First-principles data

Li4ZnFeO4 (P-3m1, No. 164), 2/2 SL by PBEsol → electronic DOS in a window of about ±0.4 eV centered on the Fermi energy 0.176 states/eV per atom, spin polarisation near the Fermi level -99.99 %, maximum local spin moment 3.533 μB
Pd (palladium) (Fm-3m, No. 225) by PBEsol (remark: doubtful) → electronic DOS in a window of about ±0.4 eV centered on the Fermi energy 1.639 states/eV per atom
Co3SiGe (P3m1, No. 156), 2/2 SL by PBE → electronic DOS in a window of about ±0.4 eV centered on the Fermi energy 1.002 states/eV per atom, spin polarisation near the Fermi level -32.89 %, maximum local spin moment 0.834 μB
Cu3Sn (P63/mmc) by WC → electronic DOS in a window of about ±0.4 eV centered on the Fermi energy 0.258 states/eV per atom